First-principles data

When Nb2Co2SiGe (space group P-4m2) is calculated with SCAN (remark: doubtful: it includes the strain energy of another functional's geometry), the E_f is -0.65 eV atom⁻¹.
When WP2 (space group I4/mcm) is calculated with DFT (r2SCAN), the E_f is -0.09 eV atom⁻¹.
When TaRh3 (space group I4/mmm) is calculated with DFT-PBEsol, the E_f is -0.56 eV atom⁻¹.
When ScAgSi2 (space group P4/nmm) is calculated with LAK (remark: doubtful: it includes the strain energy of another functional's geometry), the E_f is -0.04 eV atom⁻¹.
We ran hybrid DFT (HSE06) on ScCuAlSn (space group Pmmm) and found that its E_f is -0.40 eV atom⁻¹.
We ran DFT-PBEsol on PdPt2CoGe2 (space group P-6m2) and found that its E_f is -0.25 eV atom⁻¹.
When Mo2WCo3AlGe2 (space group Pm) is calculated with DFT (r2SCAN), the E_f is 0.05 eV atom⁻¹.
We ran SevenNet-0 (machine-learned potential) on Ca3Ta2O3S4 (space group P63) and found that its E_f is -2.12 eV atom⁻¹.
We ran DFT (LDA) on K2PdS2 (space group Cmc21) (remark: doubtful: it includes the strain energy of another functional's geometry) and found that its E_f is -1.01 eV atom⁻¹.
When VPt3S3Se5 (space group P3m1) is calculated with MS0 (remark: doubtful: it includes the strain energy of another functional's geometry), the E_f is -0.42 eV atom⁻¹.
We ran DFT (r2SCAN) on La4MoSbSe2 (space group P2/m) and found that its E_f is -1.17 eV atom⁻¹.
We ran PET-OMAD-S (machine-learned potential) on In4GaScN6 (space group Pmm2) and found that its E_f is -0.38 eV atom⁻¹.